Calculated properties

With r2SCAN on HSE06 geometries, we obtain for a Ga–N defect pair (Ga_Al–Nᵢ) in aluminium nitride (AlN) (charge +1, spin 1, about Cs symmetry, nucleus: N with 1 N at 1.27 Å, 1 Al at 1.90 Å and 1 Ga at 1.96 Å, part of the defect and with the most spin) a ¹⁴N quadrupole coupling constant e²qQ/h of -1.22 MHz and an atomic spin population (Voronoi partitioning) of 0.837 electrons.